DFT results

| Formula | Case | Functional | Remark | Diffusion activation energy ED [eV] |
|---|---|---|---|---|
| additional O atom in a-TiSi | in one cell, at the highest saddle of the easiest endless path, with nearby atoms Si 1.69, Ti 2.00, Ti 2.06 Å away, without zero-point energy | r2SCAN meta-GGA | not checked against measurements; a site's energy may be too low, if the glass itself settled; for H in metallic glasses such barriers are mostly above the measured ones; a learned potential made the glass | 1.84 |